Computed values

Crystal	Symmetry	System	Functional	Near-Fermi-level density of states (DOS, window half-width ≈ 0.2 eV) [states/eV per atom]	Mean Fermi velocity ⟨v_F⟩ [10⁵ m/s]
cubic SnCuRh2	Fm-3m	fixed Rh2CuGe cell	DFT-PBEsol	0.344	5.749